Computed values

crystal, symmetry, expt., theory, bulk modulus [GPa]
rock-salt CsCl, Fm-3m, "CsCl (CsCl structure, Pm-3m): bulk modulus = 18.27 GPa (298 K, from single-crystal elastic constants)", r²SCAN, 15